monoclinic hafnium dioxide (P2₁/c), niobium–fluorine defect pair (NbHf–FO), charge-state-specific ground-state geometry; DD-r2SCAN (remark: the supercell may bias an open shell's anisotropy; not checked against measurements); rate of change of formation energy with (001) in-plane biaxial tensile strain at charge 0: -14 meV/%; strain derivative of the defect formation energy under uniaxial tension along [100], charge state 0: -30 meV/%